Simulation summary

DD-RSH-CAM run on wurtzite cadmium(II) selenide, Co(i) finished: minimum Co–Se interatomic distance in charge state +2 = 2.46 Å, minimum Co–Se interatomic distance in charge state +1 = 2.49 Å